Computed values

| Crystal | Symmetry | System | Method | Remark | Result | experimental value |
|---|---|---|---|---|---|---|
| V4TiNbGa4 | P4/m | - | HSE06 | - | D(E) averaged from about 0.4 eV below to about 0.4 eV above EF 0.502 states/eV per atom; ΔH_mix relative to V2NbGa2 (P4/mbm) and V2TiGa2 (P4/mbm) -3.975 meV/atom | - |
| ZrCoZnIn | F-43m | neutral indium vacancy, 32-atom cell | r2SCAN+rVV10 | - | D(E) averaged from about 0.4 eV below to about 0.4 eV above EF 0.760 states/eV per atom | - |
| Ca2MgRh2 | C2/m | - | GGA-PBEsol | - | D(E) averaged from about 0.4 eV below to about 0.4 eV above EF 0.567 states/eV per atom; shear modulus (VRH average) 29.03 GPa; Young's modulus (Voigt–Reuss–Hill average) 76.42 GPa; νH 0.316; longitudinal acoustic velocity (polycrystalline average) 4.670 km/s; speed of sound (shear waves, polycrystal) 2.421 km/s | - |
| Sc6Sb5Se | C2/m | (010) slab, 18.3 Å film | r²SCAN | - | WF 4.18 eV | - |
| chalcopyrite InGaAs2 | - | gallium-site germanium, 10% Ge | HSE06 | - | computed largest energy gap near the Fermi level 0.601 eV; computed E_gap (HOMO-LUMO) 0.000 eV | Ga0.5In0.5As (alloy, F-43m): band gap = 0.72 eV (polycrystal, 300 K, direct, n = 5e16 to 2.5e18 cm-3, photoconductivity) |
| SrCuMnSe3 | P21/m | neutral manganese-on-copper antisite, 24-atom cell | PBEsol+DMFT | - | largest lasting magnetic moment of any d shell in the paramagnetic regime 4.307 μB; largest unscreened (instantaneous) d-shell local moment 4.374 μB | - |
| Zn3S2Se | Cmc21 | (110) slab, 3.8 Å film | vdW-DF2 | doubtful: it includes the strain energy of another functional's geometry | surface energy per unit area 0.32 J/m^2 | - |
| Fe6Co2Pd3Ni | P4mm | - | GGA-PBEsol | - | cell parameter a 2.664 Å; c-axis lattice parameter 20.48 Å | - |
| Ca5Y3S8 | R-3m | neutral yttrium vacancy, 32-atom cell | LDA | - | D(E) averaged from about 0.4 eV below to about 0.4 eV above EF 0.199 states/eV per atom | - |
| Ba2Au2SnAs | P-6m2 | (11-20) slab, 9.2 Å film | r²SCAN | - | average nearest-neighbor distance ⟨dNN⟩ 2.826 Å; film thickness t from the outermost nuclear positions 7.608 Å; shortest interatomic distance d_min 2.512 Å | - |
| Ni7B3 | P63mc | neutral boron vacancy, 40-atom cell | r²SCAN | - | mean radial displacement of the defect's first coordination shell (positive outward) -0.036 Å; largest displacement magnitude among host-lattice atoms 0.105 Å | - |
| Pt3Bi2Se2 | I213 | platinum-site tin, 1 in 12 | r²SCAN | - | cell parameter a 8.693 Å; mean dopant-site bond length (CN = 2) 2.768 Å; relative change in volume per atom 3.005 % | - |
| AgAl3 | P4/nmm | (110) slab, 10.2 Å film | mBEEF | - | D(E) averaged from about 0.2 eV below to about 0.2 eV above EF 0.421 states/eV per atom | - |
| Mn2Au10AlIn | I4/mmm | - | GGA-PBEsol | - | mean atomic volume 17.9 Å3/atom | - |
| BaCu2Sb2 | P4/nmm | - | MS-B86bl | doubtful: it includes the strain energy of another functional's geometry | ΔEf -0.51 eV per atom | - |
| Pb8Te | - | (001)-oriented film, about 10 Å thick, with Sn for the outermost Pb | SG4 | - | WF 4.08 eV | - |
| CaMg5La2 | I4/mmm | (100) slab, 7.4 Å film | r²SCAN | - | surface energy per unit area 0.75 J/m^2 | - |
| Mg5Sc3 | Cmmm | scandium-site manganese (14-fold site), 1 in 12 | r²SCAN | doubtful | net spin magnetisation per cell 2.571 μB | - |
| Ca6SeTe5 | C2/m | (010) surface, 19.8 Å film | HISS | - | computed VBM–CBM gap 2.43 eV | - |
| LaPdP | P63/mmc | - | HISS | - | computed VBM–CBM gap 0.00 eV | - |
| YScGa | P4/nmm | (100) surface, 12.7 Å film | r2SCAN+D3(BJ)+SOC | - | WF 2.99 eV | - |
| PtNi3 | I4/mmm | (100) slab, 5.4 Å film | SevenNet-l3i5 (machine-learned potential) | - | surface energy per unit area 2.29 J/m^2 | - |
| BaYCuSe3 | P21/m | (010) slab, 8.2 Å film | MS-PBEl | doubtful: it includes the strain energy of another functional's geometry | surface energy per unit area 0.53 J/m^2 | - |
| RbBaBr3 | Pmmn | - | GGA-PBEsol | - | mean atomic volume 38.8 Å3/atom | - |